Calculated properties

Formula & Symmetry & Method & Result \\
\hline
Pu5Os3 & I4/mcm & DFT (r2SCAN) & plasma frequency 2.08 eV; rms Fermi velocity 1.50 ×10⁵ m/s; resistivity times mean free path 23.8 ×10⁻¹⁶ Ω m²; lowest plasma frequency 1.93 eV; highest plasma frequency 2.15 eV; resistivity times mean free path along best axis 23.7 ×10⁻¹⁶ Ω m² \\
Hf$_4$GeC$_2$S & P$\bar{6}$m2, No. 187 & DFT (r2SCAN) & calculated band gap with spin-orbit coupling 0.00 eV \\
Ti6InAl & P-6m2 & DFT (r2SCAN) & elastic constant (C11) 165 GPa; elastic constant (C12) 107 GPa; elastic constant (C13) 56.1 GPa; elastic constant (C33) 212 GPa; elastic constant (C44) 53.7 GPa \\
NaAgZrSe3 & P21/m & DFT (r2SCAN) & mean electron effective mass 0.73 m_e \\